Simulation summary

## delafossite PdCoO2 (space group R-3m, #166), at p = 10 GPa
TM results
near-Fermi-level density of states (DOS, window half-width ≈ 0.2 eV): 0.120 states/eV per atom

## NaLuO2 (space group P63/mmc)
DFT-r2SCAN results
ρ: 7.184 g/cm³
average distance from each atom to its closest neighbor: 2.309 angstrom
lattice parameter a: 3.314 angstrom
unit cell dimension c: 11.18 angstrom
mean bond length between the Na site and its 6 nearest neighbours: 2.511 angstrom

## ErCoZn (space group Imma, #74)
r2SCAN+SOC results
net magnetization: 1.29 μB/atom

## Nb2NiAl8 (space group P4/mmm)
r2SCAN+SOC results
V/N: 15.5 A^3/atom

## LaSbS2F2 (space group Pmn21)
r2SCAN+D3(BJ) results
V/N: 19.1 A^3/atom

## InAl3Sb2As2 (space group Cm, #8), under biaxial strain of +1.6% in the (010) plane, other dimensions fixed
DFT-r2SCAN results
computed minimum vertical band gap: 0.214 eV

## Cs2Ag2ThS4 (space group C2/m, #12)
PET-OMat-S (machine-learned potential) results
remark: without LO-TO splitting
highest-frequency Γ mode without LO–TO splitting: 275 cm-1

## ZrTiTa2Si2 (space group P4mm, #99)
DFT-r2SCAN results
near-Fermi-level density of states (DOS, window half-width ≈ 0.4 eV): 0.453 states/eV per atom
max. Γ phonon freq. (computed cell): 389.9 cm-1
ZrTaSi–TiTaSi mixing energy (P4/nmm endmembers as reference): 14.63 meV atom⁻¹

## Zr2N2O (space group I4/mmm, #139)
DFT-r2SCAN results
formation energy: -2.36 eV per atom

## Li2In2Se3Te (space group C2), on the lattice of Li2Ga2Se3Te
DFT-r2SCAN results
lowest zone-center optical phonon frequency (negative if imaginary): 50.54 cm-1
orientationally averaged electronic relative permittivity εr,∞: 5.888
n_avg (long-wavelength limit, mean over directions): 2.427

## Ba2HgSOBr2 (space group Cm, #8)
HISS+SOC results
remark: doubtful: the cell and its end members may not have kept one structure
Ba2HgO2Br2–Ba2HgS2Br2 mixing energy (C2/m endmembers as reference): 45.92 meV atom⁻¹

## SnPb3F4Br4 (space group Cm), +1.6% uniaxial strain along [010]
rVV10 results
largest Sn–ligand distance in the first coordination shell: 2.364 angstrom
mean strain normal to the load axis: -0.563 %

## BiTeS (space group C2/m, #12)
PET-OMAD-S (machine-learned potential) results
G_Hill: 7.23 GPa
Young's modulus E in the Hill approximation: 20.01 GPa
ν_VRH: 0.384
polycrystalline longitudinal sound velocity: 2.376 km s⁻¹
transverse elastic wave velocity in the polycrystal: 1.030 km s⁻¹
Debye temperature from elastic wave velocities: 111.5 K

## Al5P2As2Sb (space group I-4m2, #119)
GFN1-xTB (tight binding) results
bulk modulus K: 69 GPa

## LaFeRhSi2 (space group F222, #22)
PBEsol+DMFT results
computed bandgap: 0.00 eV

## Ti2Sn2Te3SSe4 (space group P1, #1)
DFT-r2SCAN results
orientationally averaged effective hole mass (harmonic average): 0.657 m₀
max. Γ phonon freq. (computed cell): 403.8 cm-1
TiSnS2Se2–TiSnTe2Se2 mixing energy (C2 endmembers as reference): 3.734 meV atom⁻¹

## L12-ordered Ni3Co
DFT-HSE06 results
lowest zone-center optical phonon frequency (negative if imaginary): 197.9 cm-1

## AlGa (space group P-6m2), on the lattice of MgGa
DFT-r2SCAN results
average distance from each atom to its closest neighbor: 2.878 angstrom
mean bond length between the Al site and its 12 nearest neighbours: 3.017 angstrom

## ZnN6 (space group P21/c)
CHGNet 0.3.0+D3(BJ) (machine-learned potential) results
lowest zone-center optical phonon frequency (negative if imaginary): 23.87 cm-1

## rutile-type CrO2
SCAN results
remark: not the ground state
near-Fermi-level density of states (DOS, window half-width ≈ 0.2 eV): 0.317 states/eV per atom
max. atomic spin moment ms: 2.066 Bohr magnetons

## FePtAgNi5 (space group P4/mmm, #123)
DFT (LDA) results
net magnetization: 0.75 μB/atom

## MgMn2P2 (space group P-3m1, #164)
PET-OMat-S (machine-learned potential) results
remark: without LO-TO splitting
highest-frequency Γ mode without LO–TO splitting: 369 cm-1

## KBa2BiO5 (space group Immm, #71), under biaxial strain of -3% in the (010) plane, other dimensions fixed
DFT-r2SCAN results
lowest zone-center optical phonon frequency (negative if imaginary): 41.04 cm-1
orientationally averaged electronic relative permittivity εr,∞: 3.900
n_avg (long-wavelength limit, mean over directions): 1.975

## PtAg3 (space group Pm-3m, #221), -1% biaxial strain parallel to (111)
r2SCAN+SOC results
near-Fermi-level density of states (DOS, window half-width ≈ 0.2 eV): 0.298 states/eV per atom
mean Fermi velocity ⟨vF⟩: 9.035 10⁵ m/s
E_strained − E_unstrained: 2.366 meV atom⁻¹
average in-plane stress (σxx + σyy)/2 (tensile > 0): -2.397 GPa